| Compound | Space group | System | Method | Remark | Result |
|---|---|---|---|---|---|
| paramelaconite (Cu4O3) | - | N incorporated on the O sublattice (site 1 of 2), 8.33% N | HSE06 | doubtful | net spin moment of the cell 1 μB; largest spin moment on one atom 0.681 μB |
| monoclinic Cu3Ni2Y2 | C2/m, no. 12 | (100) slab, 8.8 Å film | PBEsol | - | surface energy 1.25 J/m2 |
| monoclinic Ni6Pt7Co | C2/m, no. 12 | Pd incorporated on the Pt sublattice (site 1 of 4), 1 in 21 | r2SCAN | - | lattice constant a 8.153 Å; lattice constant b 3.829 Å; lattice constant c 12.02 Å; mean distance from the doped site to its 12 nearest neighbours 2.658 Å; change in volume per atom 0.040 % |
| monoclinic Ti6C5 | C2/m, no. 12 | (110) slab, 4.4 Å film | PBEsol | - | surface energy 3.11 J/m2 |
| monoclinic In2HgCu2S5 | Cm, no. 8 | (010) slab, 3.9 Å film | PBEsol | - | ionization energy 4.96 eV |
| orthorhombic Sn2CdS3 | Imm2, no. 44 | free-standing 2D crystal, 1 layer | rVV10 | - | formation energy -0.49 eV/atom |
| monoclinic AlIn7P4As4 | Pm, no. 6 | neutral In vacancy defect (site 7 of 7), 32-atom cell, from the pure elements | r2SCAN+D3(BJ)-ATM | - | formation energy 4.20 eV |
| zinc-blende InAs | F-43m | Zr substituting for In, 1 in 27 | HSE06 | doubtful | substitution energy 0.31 eV |
| monoclinic Mo2V2C3 | C2/m, no. 12 | (001) slab, 5.1 Å film | mBEEF | - | calculated band gap 0.00 eV |
| tetragonal Cu6Pt | I4/mmm, no. 139 | (001) slab, 11.4 Å film | HISS | doubtful: it includes the strain energy of another functional's geometry | surface energy 1.44 J/m2 |
| Nb2Ta | - | film with its surfaces parallel to the (001) planes, about 10 Å thick | HSE06 | - | density of states within about 0.2 eV of the Fermi level 0.621 states/eV per atom |
| D022 TiAl3 | I4/mmm | - | optB88-vdW | - | density of states within about 0.4 eV of the Fermi level 0.479 states/eV per atom |
| Ti2Ni2GeSi | Pmc21 | (010) surface, 21.1 Å film | HISS | doubtful: it includes the strain energy of another functional's geometry | surface energy 2.73 J/m2 |
| tetragonal Ni9PdHf2 | P4/mmm, no. 123 | neutral Ni vacancy defect (site 3 of 4), 48-atom cell | r2SCAN | - | mean outward shift of the defect site's first shell of neighbours -0.006 Å; largest shift of a host atom 0.086 Å |
| tetragonal ordered Zr0.2Ti0.8N | I4/m, no. 87 | P incorporated on the N sublattice (next to 5 Ti and 1 Zr), 1 in 15 | LDA | doubtful: it includes the strain energy of another functional's geometry | substitution energy 4.15 eV |
| tetragonal Ti2YS4I | P4/mmm, no. 123 | - | PET-OMAD-S (machine-learned potential) | - | volume 24.7 Å³/atom |